First-principles data

Calculations on rhombohedral YbCo₃ in R3̄m, #166 with PBEsol yield a spin polarisation near the Fermi level of -60.85 % and a highest spin moment of any atom of 1.559 μ_B. With HSE06, we obtain for a (112̄0)-oriented surface of hexagonal ordered Hf₀.₅Zr₀.₅Sb₀.₅As₀.₅ in P6̄m2, #187 (slab thickness = 9.7 Å) a workfunction of 4.0 eV. Calculations on orthorhombic Au₂Ag in Pnma, #62 with r2SCAN+SOC yield a volume per atom of 17 Å^3/atom. Calculations on cubic ScIrCoIn in F4̄3m, #216 with OFR2 yield a DOS near EF (about ±0.2 eV) of 0.417 states/eV per atom and a Fermi-surface average of vF of 2.829 10⁵ m/s. Calculations on Te substituting for As in SrCaCu2As2 in P-3m1 (1 in 8) with AM05 (remark: doubtful: it includes the strain energy of another functional's geometry) yield a ΔE_sub of 0.5 eV. Calculations on orthorhombic Cs₂YbBr₃Cl in Immm, #71 with PET-OMat-S (machine-learned potential) yield an isotropic aggregate VS of 1.286 km s⁻¹ and a Debye temperature from elastic constants of 125.9 K. Calculations on a (0 0 1)-oriented surface of monoclinic CsAlSe₂ in C2/c, #15 (slab thickness = 11.1 Å) with HSE06 yield an electron affinity χ of 2.2 eV. With PBEsol, we obtain for a neutral sulfur-site vacancy (VS) (site 2 of 4) in triclinic MgPb₆S₇ in P1̄, #2 (28-atom cell, chemical potentials of the pure elements) an E_f of 2.3 eV. With HSE06, we obtain for triclinic Cd₂ZnTe₃ in P1, #1 a calculated widest band gap in the vicinity of the Fermi level of 1.595 eV and a calculated E_gap (HOMO-LUMO) of 1.595 eV. With r²SCAN, we obtain for trigonal ZrMoCN in P3, #143 a DOS near EF (about ±0.4 eV) of 0.441 states/eV per atom. With r²SCAN, we obtain for tungsten at the vanadium position (W(V)) (site 2 of 4) in monoclinic HfTa₃V₄C₈ in Pm, #6 (1 out of 8) a ΔE_sub of 1.2 eV. Calculations on monoclinic ordered Cd₀.₆Zn₀.₄S in Cm, #8 with r²SCAN yield a unit-cell parameter a of 6.931 Å, a b-axis lattice constant of 4.001 Å and a lattice parameter c of 16.73 Å. With r2SCAN+rVV10, we obtain for zinc at the silver position (ZnAg) in a sheet of Ag₂HfCl₆ (1 out of 8) (remark: doubtful: it includes the strain energy of another functional's geometry) a ΔE_sub of 0.4 eV. Calculations on TiSnO4 in I41md with LDA yield a calculated bandgap of 1.6 eV. Calculations on a (0 0 1)-oriented surface of orthorhombic TaV₂Ge₆ in C222, #21 (slab thickness = 13.2 Å) with r²SCAN yield a calculated bandgap of 0.0 eV. With PBEsol, we obtain for silicon at the aluminum position (SiAl) in orthorhombic YAlGeO₅ in Pbam, #55 (1 out of 4) a ΔE_sub of 2.8 eV.